Calculated properties

At the r2SCAN+D4 level, AgPt₄Te₄ (P3̄m1, trigonal) shows a net magnetic moment of 0.00 μB/atom.
At the r2SCAN level, Cu₂ZnGeO₄ (P2/c, monoclinic) shows a volume of 11.0 Å³/atom.
According to r2SCAN+rVV10, KLiAgSbS₄ (P4̄2₁m, tetragonal) has a formation energy of -0.76 eV/atom.
At the r2SCAN+rVV10 level, SnGe2I6 (Fdd2) shows a volume of 37.7 Å³/atom.
At the r2SCAN level, Sc₆Ni₁₅Si₇ (R3m, rhombohedral) shows a density of 6.16 g/cm³, an energy above competing phases of 42 meV/atom and a states at Fermi level of 0.67 per eV per atom.
At the r2SCAN level, Hf₂ZrNbWC₅ (P6₃mc, hexagonal) shows a formation energy of -0.79 eV/atom.
According to r2SCAN+U, Ca₃CrO₅ (P4/nmm, tetragonal) has a bulk modulus of 107 GPa.
At the HSE06 level, TmCrO₄Cl (C2/m, monoclinic) (remark: 4f levels left out) shows a computed least direct gap of 2.69 eV.
At the r2SCAN+U+rVV10 level, Na₂Cu(SO₄)₂(001) (C2/m, monoclinic) shows an ionization energy of 7.54 eV.
According to r2SCAN, Tl₄MoO₅(301) (I4̄, tetragonal) has a surface energy of 0.23 J/m2.
At the r2SCAN level, MgHf₂₃C₁₂N₁₂ (Pm, monoclinic) shows a volume of 12.0 Å³/atom.
According to r2SCAN+rVV10, PdIn₂O₄ (Immm, orthorhombic) has a formation energy of -1.42 eV/atom.
At the r2SCAN level, YNiSi₃(010) (Cmmm, orthorhombic) (remark: on (010), nearest to Si) shows a barrier to splitting gaseous H2 in r2SCAN of 0.07 eV and a transition-state energy for splitting H2 in r2SCAN of 0.07 eV.
According to r2SCAN, Re₃B (P6₃/mcm, hexagonal) has a formation energy of 0.08 eV/atom.
According to r2SCAN, CaBi₂O₅ (Pbca, orthorhombic) has a density of 7.27 g/cm³, an energy above competing phases of 8 meV/atom and a cohesive energy of 4.28 eV/atom.
At the r2SCAN+rVV10 level, Na₃CaBiO₅ (C2/m, monoclinic) shows a formation energy of -1.94 eV/atom.
According to r2SCAN+rVV10, Co₂Al₂Te₅(0001) (P6₃/mmc, hexagonal) has a work function of 3.85 eV.
According to r2SCAN+rVV10, AgAuSe₄ (P2₁/m, monoclinic) has a density of 7.36 g/cm³, an energy above competing phases of -18 meV/atom, a cohesive energy of 3.04 eV/atom and a states at Fermi level of 0.01 per eV per atom.
According to r2SCAN, VO(010) (Pmmn, orthorhombic) has a surface energy of 1.41 J/m2.
According to r2SCAN, FeCo₄Ga₅ (P4/mmm, tetragonal) has a volume of 11.9 Å³/atom.
At the r2SCAN level, ScBe₂ (Fd3̄m, cubic) shows a volume of 12.9 Å³/atom.
At the r2SCAN level, NbV₂C₂ (R3̄m, rhombohedral) shows a formation energy of -0.57 eV/atom.
At the r2SCAN level, CoAl (P2₁3, cubic) shows a density of 5.94 g/cm³, an energy above competing phases of 201 meV/atom, a cohesive energy of 4.50 eV/atom and a states at Fermi level of 0.54 per eV per atom. When CoAl (B2, Pm-3m) is measured, the density is 6.14 g/cm³ (from lattice parameters).
According to r2SCAN+U+rVV10, W₅Re₂O₂₂ (C2, monoclinic) has a net magnetic moment of 0.00 μB/atom.